DFT results

Q: What does r2SCAN meta-GGA give for monoclinic RuNi₇Si₈ (space group Cm, #8)?
A: The mean distance from the Ru site to its 10 nearest neighbours is 2.529 Å.